Calculated properties

1. TaBiPb₂O₆ [No. 123]: rSCAN calculated band gap 0.0 eV
2. W3MoSe6Te2 [Pmm2], -2% uniaxial strain along [001]: GW (G0W0 from PBE) calculated band gap 1.1 eV
3. SnTi₃Na₈O₁₂ [No. 5], under 8 GPa pressure: HSE03 calculated band gap 4.6 eV
4. NaCl-type CsCl, under 1 GPa pressure: DFT (r2SCAN) calculated band gap 5.6 eV [lab value: CsCl (Pm-3m) at ambient pressure: band gap 8.3 eV]